crystalline Ta3Ir electrode on a-HfSiO4, with 7 O/nm² at the interface
functional: r²SCAN with HSE06 band edges
remark: a learned potential made the glass; doubtful
p-type barrier height: 4.141 eV

F-43m GaN(110) on Fd-3m C(110)
functional: r²SCAN+rVV10
shortest interfacial contact distance: 1.50 Å

ZrGa2 on InAs(110)
functional: r²SCAN with HSE06 band edges
remark: this method failed its lab check
n-type barrier height: -0.55 eV
p-type barrier height: 0.80 eV

tetragonal Zr3GeO8(103)/hexagonal cobalt(10-11) stack
functional: r²SCAN+rVV10
remark: an idealized interface; this method failed its lab check
inverse interface capacitance (electronic and ionic response): 0.5 m²/F
interface contribution to EOT (relaxed ions): 0.2 Å

Cmcm ZrSi(111) on Pnnm In4Se3(010)
functional: r²SCAN+rVV10
remark: this method failed a lab check: work of separation
ideal work of separation: 0.61 J m⁻²

Al0.5Ga0.5P0.625Sb0.375/In0.875Al0.125As0.375P0.625 heterojunction, pseudomorphic on In0.4375Ga0.5625As(001)
functional: HSE06 + SOC
conduction band discontinuity ΔEc (positive if higher in In0.875Al0.125As0.375P0.625): -0.345 eV
valence band discontinuity ΔEv (positive if higher in Al0.5Ga0.5P0.625Sb0.375): 0.281 eV
calculated band gap of Al0.5Ga0.5P0.625Sb0.375: 1.297 eV
calculated band gap of In0.875Al0.125As0.375P0.625: 1.232 eV

indium monoselenide (0001) (P-6m2)/orthorhombic germanium monosulfide (001) stack
functional: r²SCAN+rVV10
ideal work of separation: 0.20 J m⁻²
shortest interfacial contact distance: 3.30 Å
potential step due to the interface dipole: 0.01 eV

Al3Sb on amorphous Al2O3
functional: r²SCAN with HSE06 band edges
remark: a learned potential made the glass; doubtful
p-type barrier height: 4.596 eV

cubic zinc telluride (110)/tetragonal cadmium tin arsenide (110) heterointerface
functional: r²SCAN+rVV10
remark: not checked against measurements
valence band discontinuity ΔEv (positive if higher in ZnTe): -0.05 eV
conduction band discontinuity ΔEc (positive if higher in ZnTe): 1.52 eV

strontium fluoride (111) (fluorite structure) with a beryllium(0001) overlayer
functional: r²SCAN+rVV10
interfacial spacing d: 2.15 Å

hexagonal PtSn(10-10)/cubic rubidium selenide (110) stack
functional: r²SCAN+rVV10
remark: this method failed a lab check: work of separation
ideal work of separation: 1.01 J m⁻²

interfacial Hf_Si in the abrupt model of SiO2 on Si(111), 2D concentration of 1.95×10¹⁴ atoms per cm²
functional: HSE06
remark: a nearly equal site gives another shift; a lone dopant may differ; an idealized interface; this method failed its lab check
segregation energy relative to bulk silicon: -4.09 eV
dopant-induced potential step at the SiO2/Si interface (positive when SiO2 bands rise relative to Si): -0.29 eV